Computed values

Compound & Space group & Method & Net moment [μB/atom] \\
\hline
Zr$_{4}$TaN$_{4}$ & I4/m & r2SCAN & 0.00 \\